{"formula": "amorphous In-Ga-Zn-O (In:Ga:Zn = 1:2:1)", "case": "In atom (neighbours O at 2.09, 2.17, 2.18, 2.19 and 2.25 Å; nearest metal Ga at 3.06 Å; 3.38 Å from the defect) at interstitial H (charge +1; as a hydroxyl; nearest metals Ga at 2.4 Å, Ga at 2.5 Å, In at 2.6 Å, Ga at 2.7 Å and In at 3.0 Å)", "xc": "LAK on r²SCAN geometries", "remark": "such values missed their lab check, which had only other elements; a learned potential made the glass; the sign means little, as η is near 1", "C_Q (e²qQ/h) of ¹¹⁵In [MHz]": -232, "EFG asymmetry parameter η": 0.98}
{"formula": "amorphous In-Ga-Zn-O (In:Ga:Zn = 3:1:1)", "case": "In atom (with a share of the trapped electrons; neighbours O at 2.08, 2.14 and 2.17 Å; nearest metal In at 2.93 Å; 5.39 Å from the defect) at interstitial H (charge -1; as a hydroxyl; nearest metals Ga at 2.5 Å, In at 2.6 Å, In at 2.6 Å, Ga at 2.6 Å and In at 3.1 Å)", "xc": "HSE06 on r²SCAN geometries", "remark": "such values missed their lab check, which had only other elements; a learned potential made the glass; metals trap two of the electrons, and in HSE06 such forms are almost never as stable as charge +1", "C_Q (e²qQ/h) of ¹¹⁵In [MHz]": -268, "EFG asymmetry parameter η": 0.47}
{"formula": "amorphous indium zinc oxide with an atomic In:Zn ratio of 1:5", "case": "In atom (bonded to 5 O; 2.05 Å from the defect) at an O vacancy (charge +2; the missing O was bonded to 1 In and 2 Zn; nearest metals In at 2.1 Å, Zn at 2.3 Å, Zn at 2.4 Å, Zn at 3.1 Å and Zn at 3.1 Å)", "xc": "r²SCAN", "remark": "such values missed their lab check, which had only other elements; a learned potential made the glass", "C_Q (e²qQ/h) of ¹¹⁵In [MHz]": 238, "EFG asymmetry parameter η": 0.87}
{"formula": "amorphous In-Ga-Zn oxide (In:Ga:Zn = 3:2:1)", "case": "In atom (bonded to 5 O; 3.95 Å from the defect) at an O vacancy holding one H (charge +1; as H on metal; the missing O was bonded to 3 In and 1 Ga; nearest metals In at 2.1 Å, In at 2.3 Å, In at 2.3 Å, Ga at 2.4 Å and Ga at 3.7 Å)", "xc": "HSE06 on r²SCAN geometries", "remark": "such values missed their lab check, which had only other elements; a learned potential made the glass", "C_Q (e²qQ/h) of ¹¹⁵In [MHz]": 95}
{"formula": "amorphous In-Zn oxide (In:Zn = 2:1)", "case": "In atom (neighbours O at 2.08, 2.08, 2.09, 2.21 and 2.25 Å; nearest metal In at 3.14 Å; 2.89 Å from the defect) at interstitial H (charge +1; as a hydroxyl; nearest metals Zn at 2.4 Å, In at 2.6 Å, Zn at 2.8 Å, In at 2.9 Å and In at 2.9 Å)", "xc": "LAK on r²SCAN geometries", "remark": "such values missed their lab check, which had only other elements; a learned potential made the glass", "C_Q (e²qQ/h) of ¹¹⁵In [MHz]": 307, "EFG asymmetry parameter η": 0.28}
{"formula": "amorphous In-Ga oxide (In:Ga = 2:1)", "case": "In atom (bonded to 6 O; 3.46 Å from the defect) at interstitial H (charge +1; as a hydroxyl; nearest metals Ga at 2.6 Å, In at 2.7 Å, In at 2.8 Å, In at 2.8 Å and Ga at 3.1 Å)", "xc": "HSE06 on r²SCAN geometries", "remark": "such values missed their lab check, which had only other elements; a learned potential made the glass", "C_Q (e²qQ/h) of ¹¹⁵In [MHz]": 318}
{"formula": "amorphous In-Ga-Zn-O (In:Ga:Zn = 1:4:1)", "case": "In atom (bonded to 5 O; 3.98 Å from the defect) at an O vacancy (charge +2; the missing O was bonded to 1 In and 2 Ga; nearest metals Ga at 2.6 Å, In at 2.6 Å, Ga at 2.8 Å, Ga at 3.0 Å and Ga at 3.2 Å)", "xc": "r²SCAN", "remark": "such values missed their lab check, which had only other elements; a learned potential made the glass; the sign means little, as η is near 1", "C_Q (e²qQ/h) of ¹¹⁵In [MHz]": 66, "EFG asymmetry parameter η": 1}
{"formula": "amorphous In-Ga oxide (In:Ga = 3:1)", "case": "In atom (bonded to 6 O at 2.11 to 2.41 Å), defect-free, quenched sample 8", "xc": "LAK on r²SCAN geometries", "remark": "such values missed their lab check, which had only other elements; a learned potential made the glass", "C_Q (e²qQ/h) of ¹¹⁵In [MHz]": -136}
{"formula": "amorphous In-Ga oxide (In:Ga = 1:1)", "case": "In atom (bonded to 5 O at 2.08 to 2.26 Å) (the lower in coupling of 2 such), defect-free, quenched sample 8", "xc": "r²SCAN with semicore states", "remark": "such values missed their lab check, which had only other elements; a learned potential made the glass", "C_Q (e²qQ/h) of ¹¹⁵In [MHz]": 226}
{"formula": "amorphous In-Ga-Zn-O (In:Ga:Zn = 3:1:2)", "case": "In atom (neighbours O at 2.10, 2.14, 2.17, 2.25 and 2.33 Å; H at 1.90 Å; nearest metal In at 3.05 Å; 1.9 Å from the defect) at interstitial H (charge -1; as H on metal; nearest metals In at 1.9 Å, In at 2.0 Å, Zn at 2.3 Å, Zn at 2.8 Å and In at 3.2 Å)", "xc": "LAK on r²SCAN geometries", "remark": "such values missed their lab check, which had only other elements; a learned potential made the glass; usually not the lowest form at this charge", "C_Q (e²qQ/h) of ¹¹⁵In [MHz]": -180, "EFG asymmetry parameter η": 0.86}
{"formula": "amorphous In-Ga-Zn-O (In:Ga:Zn = 2:1:3)", "case": "In atom (bonded to 5 O; 2.77 Å from the defect) at interstitial H (charge +1; as a hydroxyl; nearest metals In at 2.5 Å, In at 2.7 Å, In at 2.8 Å, Zn at 2.9 Å and Zn at 3.1 Å)", "xc": "HSE06 on r²SCAN geometries", "remark": "such values missed their lab check, which had only other elements; a learned potential made the glass", "C_Q (e²qQ/h) of ¹¹⁵In [MHz]": 253}
{"formula": "amorphous InGaZnO4", "case": "In atom (bonded to 6 O; 3.73 Å from the defect) at an O vacancy with one H 2.7 Å away (charge -1; as H on metal; the missing O was bonded to 1 In and 2 Zn; the metals nearest to the vacant site are Zn at 1.2 Å, Zn at 1.8 Å, In at 2.3 Å, Ga at 2.9 Å and Ga at 2.9 Å)", "xc": "HSE06 on r²SCAN geometries", "remark": "such values missed their lab check, which had only other elements; a learned potential made the glass; metals trap two of the electrons, and in HSE06 such forms are almost never as stable as charge +1; the sign means little, as η is near 1", "C_Q (e²qQ/h) of ¹¹⁵In [MHz]": -312}
{"formula": "amorphous In-Ga-Zn oxide (In:Ga:Zn = 2:1:2)", "case": "In atom (bonded to 5 O; 3.88 Å from the defect) at interstitial H (charge -1; as a hydroxyl; nearest metals Zn at 2.4 Å, In at 2.5 Å, Zn at 2.7 Å, In at 2.9 Å and In at 3.0 Å)", "xc": "LAK on r²SCAN geometries", "remark": "such values missed their lab check, which had only other elements; a learned potential made the glass; it may ionize in a larger cell; metals trap two of the electrons, and in HSE06 such forms are almost never as stable as charge +1", "C_Q (e²qQ/h) of ¹¹⁵In [MHz]": 279}
{"formula": "amorphous indium zinc oxide with an atomic In:Zn ratio of 5:1", "case": "In atom (bonded to 5 O at 2.08 to 2.19 Å), defect-free, quenched sample 5", "xc": "LAK on r²SCAN geometries", "remark": "such values missed their lab check, which had only other elements; a learned potential made the glass", "C_Q (e²qQ/h) of ¹¹⁵In [MHz]": 172}
{"formula": "amorphous indium zinc oxide with an atomic In:Zn ratio of 1:3", "case": "In atom (bonded to 6 O; 3.13 Å from the defect) at an O vacancy holding one H (charge -1; as H on metal; the missing O was bonded to 1 In and 3 Zn; nearest metals In at 1.5 Å, Zn at 1.8 Å, Zn at 1.9 Å, Zn at 2.2 Å and In at 3.3 Å)", "xc": "HSE06 on r²SCAN geometries", "remark": "such values missed their lab check, which had only other elements; a learned potential made the glass; it may ionize in a larger cell; metals trap two of the electrons, and in HSE06 such forms are almost never as stable as charge +1", "C_Q (e²qQ/h) of ¹¹⁵In [MHz]": 159}
{"formula": "amorphous indium zinc oxide with an atomic In:Zn ratio of 1:1", "case": "In atom (bonded to 5 O; 3.54 Å from the defect) at interstitial H (charge -1; as H on metal; nearest metals In at 1.9 Å, Zn at 2.0 Å, In at 2.2 Å, In at 3.0 Å and In at 3.4 Å)", "xc": "r²SCAN", "remark": "such values missed their lab check, which had only other elements; a learned potential made the glass; usually not the lowest form at this charge; includes a lasting rearrangement of the glass", "C_Q (e²qQ/h) of ¹¹⁵In [MHz]": -302, "EFG asymmetry parameter η": 0.52}